First-principles data

Cs2NaCrF6 (space group Fm-3m), neutral Cr vacancy, 40-atom cell by TM => net spin moment of the cell 6 μB, largest spin moment on one atom 2.001 μB
Ni6InSb (space group P4/mmm, no. 123) by DFT (PBEsol) (remark: doubtful: the average over energy may be far from the value at the Fermi level itself, and can even change the other way) => density of states within about 0.4 eV of the Fermi level 0.860 states/eV per atom
NbFe (space group Pm-3m, no. 221) by r2SCAN meta-GGA => volume 14.6 Å³ per atom
(001)-oriented Ag4Zn surface (space group C2/m, no. 12), 9.0 Å thick by HSEsol (remark: doubtful) => density of states within about 0.2 eV of the Fermi level 0.258 states/eV per atom
PdPtSi2S6 (space group Cm, no. 8) by rev-vdW-DF2 => formation energy -0.62 eV per atom
PbSO (space group P2_13, no. 198) by r2SCAN meta-GGA => density 7.849 g/cm³, mean distance to the nearest neighbour 2.406 Å, lattice constant a 6.000 Å, mean distance from O to its 3 nearest neighbours 2.218 Å, mean distance from S to its 3 nearest neighbours 2.787 Å
LaV6Sn6 (space group P6/mmm, no. 191) by BLYP (remark: doubtful: it includes the strain energy of another functional's geometry) => formation energy 0.09 eV per atom
Pd5Ag (space group C2/m, no. 12) by r2SCAN meta-GGA => bulk modulus 168 GPa